DFT results

We ran r²SCAN with hybrid band edges on amorphous Al0.8Zn0.2O1.4 on 4H-SiC (remark: a learned potential made the glass; this method failed a lab check: barrier for electrons) and found that its electron tunneling barrier is 0.283 eV.
We ran r²SCAN with HSE06 band edges on the TaRh3/In2AsP(001) interface (remark: this method failed its lab check) and found that its electron barrier height is 0.17 eV and its hole barrier height is 0.58 eV.
We ran r²SCAN+rVV10 with HSE06 band edges on a Hf(10-11) [P63/mmc]/FeSe2(001) [Pnnm] Schottky contact (remark: this method failed a lab check: a barrier's change between two metals on one substrate) and found that its electron barrier height is 0.67 eV and its hole barrier height is 0.88 eV.
When P63/mmc NiAs(10-10) on Fm-3m PbS(110) is calculated with r²SCAN+rVV10 with HSE06 band edges (remark: this method failed a lab check: a barrier's change between two metals on one substrate), the electron barrier height is -0.07 eV.
When a Mo2C(010) [Pbcn]/AlInAs2(100) [P-4m2] [zincblende (110)] Schottky contact is calculated with r²SCAN+rVV10 with HSE06 band edges (remark: this method failed a lab check: a barrier's change between two metals on one substrate), the electron barrier height is 0.43 eV and the hole barrier height is 0.97 eV.
We ran r²SCAN+rVV10 with HSE06 band edges on a CuS2(100) [Pa-3]/BiSe2(100) [C2/m] Schottky contact (remark: this method failed a lab check: a barrier's change between two metals on one substrate) and found that its electron barrier height is 0.48 eV and its hole barrier height is 0.23 eV.
We ran r²SCAN with HSE06 band edges on CoSi2 on CdZnTe2(001) (remark: this method failed a lab check: a barrier's change between two contacts on one III–V crystal; this method failed a lab check: a barrier's change between two nitrides or other such compounds on Si or Ge) and found that its electron barrier height is 1.09 eV and its hole barrier height is 0.39 eV.
When single-layer BiOI in contact with Bi(01-12) is calculated with r²SCAN+rVV10 with HSE06 band edges (remark: this method failed a lab check: a barrier's change between two contacts, against spectra), the electron barrier height is -0.428 eV.
We ran r²SCAN+rVV10 with HSE06 band edges on a TaN(10-11) [P-62m]/Bi4Ge3O12(110) [I-43d] Schottky contact (remark: this method failed a lab check: a barrier's change between two metals on one substrate) and found that its electron barrier height is 1.64 eV.
We ran r²SCAN+rVV10 with HSE06 band edges on a MoN(10-10) [P63mc]/NiO(100) [Fm-3m] Schottky contact (remark: this method failed a lab check: a barrier's change between two metals on one substrate) and found that its electron barrier height is 1.51 eV and its hole barrier height is 3.11 eV.
We ran r²SCAN+rVV10 with HSE06 band edges on single-layer Bi2Te3 in contact with Ni(111) (remark: this method failed a lab check: a barrier's change between two contacts, against spectra) and found that its electron barrier height is -0.82 eV and its hole barrier height is 1.258 eV.
When MnCoSi on 3C-SiC(001) is calculated with r²SCAN with HSE06 band edges (remark: this method failed its lab check), the electron barrier height is 0.32 eV.